* Ga2AlTe3 (gallium aluminum telluride) (C2/m, #12): DFT-HSE06 calculated minimum direct energy gap 1.80 eV
* Ca3CrN4 (calcium chromium nitride) (Pmn2_1, #31): DFT-HSE06 calculated minimum direct energy gap 2.97 eV, crystallographic density D_x 3.07 g/cm³, energy relative to the most stable decomposition products 109 meV/atom
* calcium pyroantimonate (Ca2Sb2O7) (Fd-3m, #227): DFT-HSE06 calculated minimum direct energy gap 1.44 eV
* GdAgSe2 (gadolinium silver selenide) (R-3m, #166): DFT-HSE06 calculated minimum direct energy gap 2.47 eV, calculated E_g (with SOC) 2.35 eV
* InTe2 (indium telluride) (C2/m, #12): DFT-HSE06 calculated minimum direct energy gap 0.09 eV
* MgMnTe2 (magnesium manganese telluride) (P-4m2, #115): DFT-HSE06 calculated minimum direct energy gap 3.23 eV, calculated E_g (with SOC) 3.05 eV
* MgSbF5 (Pnma, #62): DFT-HSE06 calculated minimum direct energy gap 5.99 eV, crystallographic density D_x 3.81 g/cm³, energy relative to the most stable decomposition products 72 meV/atom
* Sc2TeO6 (P321): DFT-HSE06 calculated minimum direct energy gap 5.16 eV, crystallographic density D_x 4.90 g/cm³, energy relative to the most stable decomposition products -89 meV/atom